Computed values

| formula | symmetry | case | theory | result | experiment |
|---|---|---|---|---|---|
| Zn$_{3}$Hg$_{2}$Se$_{3}$Te$_{2}$ | R3m | - | Stillinger-Weber (force field) | Hill shear modulus 21.10 GPa; modulus of elasticity (Hill average) 56.53 GPa; stiffness matrix element C11 92.63 GPa; stiffness matrix element C12 46.53 GPa; stiffness matrix element C13 40.80 GPa; stiffness matrix element C33 87.85 GPa | - |
| BiOF | R-3m | at 6 GPa | HSE06 hybrid DFT | length of lattice vector a 3.921 angstrom; length of lattice vector c 19.78 angstrom; crystallographic density D$_{x}$ 9.233 g cm⁻³; average nearest-neighbor distance ⟨d$_{NN}$⟩ 2.304 angstrom; minimum distance from O to its nearest neighbors 2.221 angstrom; maximum first-shell bond length around oxygen 2.362 angstrom | BiOF (zavaritskite, P4/nmm) at ambient pressure: density = 9.21 g/cm³ (calculated from X-ray cell) |